NbW4Mo3 (Pmmm), (011) surface, ending in WMo over WMo and NbW and, on the other side, ending in WMo over NbW / r2SCAN meta-GGA / averaged surface energy E_surf 3.66 J/m² / average of the principal surface stresses (mean of both faces, tension positive) 2.8 N/m